When Cs4TlBr5 in I4 (-0.5% biaxial strain in the (001) plane) is calculated with PBEsol, the energy relative to the unstrained cell is 0.245 meV/atom and the mean in-plane stress, positive in tension is -0.179 GPa. We ran SOGGA11 on TiSi2C3 in P63mc, hexagonal (+3% axial strain along [0001] at fixed cross-section) and found that its energy relative to the unstrained cell is 12.60 meV/atom and its uniaxial stress, positive in tension is 11.93 GPa. When GeSi4C4Sn in I-4, tetragonal (ε_[001] = -0.75%, uniaxial) is calculated with r²SCAN, the energy relative to the unstrained cell is 0.552 meV/atom and the uniaxial stress, positive in tension is -1.786 GPa. We ran WC on CsSbCl6 in R-3 (-1.2% biaxial strain in the (0001) plane) and found that its energy relative to the unstrained cell is 0.931 meV/atom and its mean in-plane stress, positive in tension is -0.137 GPa. When Mg3VO4 in P2/c, monoclinic (-3.6% (100) biaxial strain) is calculated with HSE06 (remark: doubtful: two programs disagree under PBEsol), the energy relative to the unstrained cell is 31.02 meV/atom. When kesterite Cu2ZnSnSe4 in I-4, tetragonal (+0.5% (100) biaxial strain) is calculated with PET-OMat-S (machine-learned potential), the energy relative to the unstrained cell is 0.207 meV/atom and the mean in-plane stress, positive in tension is 0.297 GPa. We ran PET-OMat-S (machine-learned potential) on Al2Sn2Se3S in Fmm2, orthorhombic (-4.5% axial strain along [010] at fixed cross-section) and found that its energy relative to the unstrained cell is 9.857 meV/atom and its uniaxial stress, positive in tension is -2.790 GPa. We ran BEEF-vdW on Hg4SSeTe2 in I-42m, tetragonal (ε_[110] = -2.4%, uniaxial) and found that its energy relative to the unstrained cell is 2.001 meV/atom and its uniaxial stress, positive in tension is -0.790 GPa. When Cd3HgS2Se2 in R3m, rhombohedral (+3% (10-10) biaxial strain) is calculated with r²SCAN, the energy relative to the unstrained cell is 11.02 meV/atom and the mean in-plane stress, positive in tension is 2.160 GPa. We ran r²SCAN on Al3GaC2O2 in Fmm2, orthorhombic (ε_[010] = -0.8%, uniaxial) and found that its energy relative to the unstrained cell is 0.544 meV/atom and its uniaxial stress, positive in tension is -1.919 GPa. We ran HSE06+D3(BJ) on Al2Se5 in C2/m, monoclinic (ε_[010] = -1%, uniaxial) and found that its energy relative to the unstrained cell is 0.758 meV/atom and its uniaxial stress, positive in tension is -1.059 GPa. We ran r2SCAN+SOC on AlIn3P3Sb in Pm, monoclinic (ε_[100] = +1.2%, uniaxial) and found that its energy relative to the unstrained cell is 0.723 meV/atom and its uniaxial stress, positive in tension is 0.743 GPa.